Simulation summary

Formula  Space group  System  Functional  Remark  Principal ²⁷Al hyperfine value (smallest in size) [MHz]  Principal ²⁷Al hyperfine value (middle in size) [MHz]  Principal ²⁷Al hyperfine value (largest in size) [MHz]
alpha-Al2O3  R-3c  interstitial Fe, charge 0, spin 1, about S6 symmetry, nucleus: Al with 6 O at 1.84 to 1.98 Å, 3.68 Å from the atom with the most spin, mean of 6 alike  HSE06 hybrid DFT  the isotropic part lacks core polarization  1.08  1.32  2.53
wurtzite AlN  P63mc  P on N's site, charge +1, spin 1/2, about C3v symmetry, nucleus: Al with 3 N at 1.85 Å and 1 P at 2.42 Å, 2.42 Å from the atom with the most spin  HSE06 hybrid DFT  the isotropic part lacks core polarization  -17.9  -46.0  -46.0